DFT (PBEsol) gives TlZn3PAs2 in P-6m2 (under biaxial strain of -0.5% in the (0001) plane) (remark: doubtful) a mean in-plane stress, positive in tension of -0.689 GPa.
DFT (PBEsol) predicts that Cr4NiMgO8 in F-43m (+3.6% biaxial strain parallel to (111), zero out-of-plane strain) has a mean in-plane stress, positive in tension of 13.02 GPa.
DFT-LDA gives Hg2Zn3SeTe4 in Imm2 (+3% biaxial strain in the (001) plane) a mean in-plane stress, positive in tension of 1.571 GPa.
r2SCAN+D3(BJ) gives SnF2Br2 in Cmmm (+2.4% biaxial strain parallel to (010), zero out-of-plane strain) a mean in-plane stress, positive in tension of 2.633 GPa.
DFT-LDA predicts that Sn5SiGe6 in P3m1 (under biaxial strain of -2% in the (11-20) plane) has a mean in-plane stress, positive in tension of -2.717 GPa.
WC gives B20 CoSi in P213 (-1.5% biaxial strain in the (001) plane) (remark: doubtful) a mean in-plane stress, positive in tension of -6.844 GPa.
WC gives Cs2AgSbI6 in P4/mmm (+3.6% biaxial strain in the (100) plane) a mean in-plane stress, positive in tension of 1.158 GPa.
DFT-LDA gives 24R-SiC (under biaxial strain of +1.2% in the (0001) plane) a mean in-plane stress, positive in tension of 6.986 GPa.
PBE+D3(BJ) predicts that SnPbP2 in R3m (under biaxial strain of +4.5% in the (0001) plane) has a mean in-plane stress, positive in tension of 3.118 GPa.
DFT (PBE) predicts that InCu2ScO4 in P-3m1 (-3% biaxial strain parallel to (0001), zero out-of-plane strain) has a mean in-plane stress, positive in tension of -8.513 GPa.
DFT (PBE) gives delafossite CuInO2 in R-3m (+2% biaxial strain in the (0001) plane, other dimensions held) (remark: doubtful) a mean in-plane stress, positive in tension of 4.290 GPa.
MS2 predicts that Sn2GeTe3 in P-3m1 (+2% biaxial strain in the (0001) plane) has a mean in-plane stress, positive in tension of 0.695 GPa.
revPBE+D3(BJ) gives MgZnO2 in R-3m (+2% biaxial strain in the (0001) plane) (remark: doubtful) a mean in-plane stress, positive in tension of 6.425 GPa.
DFT (PBEsol) gives NbAs in I4_1md (under biaxial strain of -2.4% in the (001) plane) a mean in-plane stress, positive in tension of -7.322 GPa.
DFT (PBEsol) predicts that zinc blende BiIn (under biaxial strain of +2% in the (110) plane) has a mean in-plane stress, positive in tension of 1.124 GPa.
DFT (PBE) gives Sn3SiO8 in R-3 (under biaxial strain of -3% in the (10-10) plane) a mean in-plane stress, positive in tension of -14.29 GPa.